Calculated properties

Task: estimate the r2SCAN + Boltzmann transport with a constant mean free path result for PtCaGe$_{2}$ [Immm, orthorhombic] (relaxed using the r2SCAN functional, a the shortest axis and c the longest) (remark: this method missed its lab check; a component's sign depends on the scattering that is assumed; the bands' parts of the mean Hall coefficient nearly cancel, so unequal scattering could change even its sign; so anisotropic that a polycrystal's value can lie far from the mean).
Answer: weak-field ordinary Hall coefficient at 295 K with the magnetic field along the a axis -2.50 ×10⁻¹⁰ m³/C, ordinary Hall coefficient for B ∥ b and ω$_{cτ}$ ≪ 1 at 295 K (R$_{H}$ < 0 for electrons) 1.69 ×10⁻¹⁰ m³/C, low-field ordinary R$_{H}$ (295 K, H ∥ c) -0.759 ×10⁻¹⁰ m³/C and direction-averaged ordinary low-field Hall coefficient R$_{H}$ at 295 K (negative for electrons) -0.521 ×10⁻¹⁰ m³/C

Task: estimate the LAK + Boltzmann transport with a constant relaxation time result for L12 Zn$_{3}$Nb (geometry optimized at the r²SCAN level) (remark: the same calculation in r2SCAN missed its lab check on Hall coefficients for a constant mean free path; the mean Hall coefficient's sign depends on the scattering that is assumed).
Answer: ordinary low-field Hall coefficient R$_{H}$ at 295 K (negative for electrons) -2.27 ×10⁻¹⁰ m³/C

Q: What does r2SCAN + Boltzmann transport with a constant mean free path give for In$_{3}$MgSr [I-4m2, tetragonal] (geometry optimized at the r²SCAN level) (remark: this method missed its lab check; the bands' parts of the mean Hall coefficient nearly cancel, so unequal scattering could change even its sign; so anisotropic that a polycrystal's value can lie far from the mean)?
A: The weak-field ordinary Hall coefficient at 295 K with the magnetic field along the a axis is 0.258 ×10⁻¹⁰ m³/C, the low-field ordinary R$_{H}$ (295 K, H ∥ c) is -0.465 ×10⁻¹⁰ m³/C and the direction-averaged ordinary low-field Hall coefficient R$_{H}$ at 295 K (negative for electrons) is 0.017 ×10⁻¹⁰ m³/C.

Task: estimate the RPBE + Boltzmann transport with electron-phonon scattering result for D022 TaAl$_{3}$ (remark: the same calculation in r2SCAN missed its lab check on Hall coefficients for a constant mean free path; the functionals disagree on the Hall coefficient's sign).
Answer: weak-field ordinary Hall coefficient at 295 K with the magnetic field along the a axis -38.5 ×10⁻¹⁰ m³/C, low-field ordinary R$_{H}$ (295 K, H ∥ c) 75.8 ×10⁻¹⁰ m³/C and direction-averaged ordinary low-field Hall coefficient R$_{H}$ at 295 K (negative for electrons) -0.408 ×10⁻¹⁰ m³/C